NiCoGeSi (Pmn21, No. 31); DFT-PBE; cell length a: 3.266 Å; length of lattice vector b: 5.310 Å; c: 5.875 Å; ρ: 7.116 g/cm³; nearest-neighbor distance averaged over all atoms: 2.310 Å; shortest nearest-neighbor distance: 2.265 Å
Si2CGe (P3m1), B substituting for C (site 2 of 2), 12.5% B; DFT (r2SCAN); cell length a: 3.467 Å; c: 11.80 Å; average nearest-neighbor distance at the 4-coordinate dopant site: 2.055 Å; volumetric strain based on volume per atom: 0.494 %